First-principles data

When U1 V2 (#227) (+3% uniaxial strain parallel to [001]) is calculated with DFT (r2SCAN), the frequency of the lowest Γ-point optical mode (negative values denote imaginary frequencies) is 85.77 1/cm.
We ran DFT (PBEsol) on Ag3 Al5 (#47) and found that its frequency of the lowest Γ-point optical mode (negative values denote imaginary frequencies) is 47.86 1/cm.
When C1 Ge1 (#156) (under 10 GPa pressure) is calculated with DFT (PBEsol), the frequency of the lowest Γ-point optical mode (negative values denote imaginary frequencies) is 101.4 1/cm.
We ran MACE-MPA-0 (machine-learned potential) on Ag1 Au1 Co4 Y6 (#139) and found that its frequency of the lowest Γ-point optical mode (negative values denote imaginary frequencies) is 46.96 1/cm.